Calculated properties

compound	symmetry	system	functional	result
CdTi₂Se₄	Fd3̄m	double counting: fixed, bands: r2scan, kelvin: 600	r²SCAN+DMFT at 600 K with no U on the anions and a fixed double counting	magnetic-ion character at the poorer band edge in DMFT, set to 0 if gapless or if a wide band determines the gap 0.00 %
Fe3GaO6	P3	-	HSE06	computed smallest direct band-gap energy E_g,dir 3.51 eV; density 5.56 g/cm3; signed distance to the hull of all other phases (positive above) 21 meV/atom
WMo₂O₇	P6₃	-	r²SCAN+rVV10	net magnetic moment μ 0.00 Bohr magnetons per atom
Cd₂BeTe₃	Cmc2₁	light: lamp, lifetime: 1, gap: HSE06, bands: semilocal	a photovoltaic cell's simulation (drift-diffusion, with HSE06's gap and AMSET on r²SCAN's bands)	η_cell under lamp irradiation 18.7 %; open-circuit voltage (V_OC) under the lamp 1.05 V; short-circuit photocurrent normalised to incident optical power from the lamp 224 mA/W; J–V curve fill factor under lamp irradiation 79 %
Co₄Pd₆Pt₄Zn	I4/mmm	-	PBEsol	elastic shear modulus 88 GPa; Young's modulus 235 GPa
CuMnGaO3	P3m1	-	r²SCAN+U	elastic shear modulus 44 GPa; Young's modulus 121 GPa
Ti₃CuC₂ MAX phase	-	-	r²SCAN	cell volume per atom 12.0 Å3/atom
ZrV₂O₄	Fd3̄m	-	r²SCAN+U	computed smallest direct band-gap energy E_g,dir 1.69 eV
Nb₂Mn₃Al (112̄0) surface	P6₃/mmc	-	r²SCAN	work function φ 3.94 eV
InMoO	P3̄m1	-	r²SCAN	density 7.80 g/cm3; signed distance to the hull of all other phases (positive above) 207 meV/atom; cohesive energy per atom 4.50 eV/atom; DOS(E_F) 0.30 per eV per atom
CuZr2N3	P63/mmc	-	r²SCAN	formation energy from the elements -1.37 eV/atom
Al2HfTe5	C2/m	-	r²SCAN+rVV10	cell volume per atom 32.6 Å3/atom